CsLuO₂ [R3̄m] by G0W0 with the Bethe-Salpeter equation (from r2SCAN) → lowest direct exciton energy (G0W0+BSE) 4.48 eV, calculated exciton binding energy Eb accounted for in the optical band gap 0.37 eV
ZrNBr (zirconium nitride bromide) [R3̄m] by DFT-r2SCAN → D_calc 5.27 g cm⁻³, energy relative to competing phases -183 meV atom⁻¹, cohesive energy 5.84 eV per atom
KCuNiF₆ [P4₂/mmc], element: Cu by r2SCAN+U+V → average linear-response Hubbard U (r2SCAN) 6.11 eV, metal–ligand ⟨V⟩ (LR, r2SCAN) 1.01 eV
Al₃O₃N [R3̄m] by DFT-r2SCAN → magnetization M 0.00 Bohr magnetons per atom